First-principles data

## In$_4$P$_3$N (P$\bar{4}$3m, No. 215)
DFT-HSE06 results
remark: doubtful: it includes the strain energy of another functional's geometry
energy of mixing from InP and InN in the F-43m structure: 109.7 meV/atom

## In$_4$PN$_3$ (P$\bar{4}$3m, No. 215)
DFT-HSE06 results
remark: doubtful: it includes the strain energy of another functional's geometry
energy of mixing from InP and InN in the F-43m structure: 140.5 meV/atom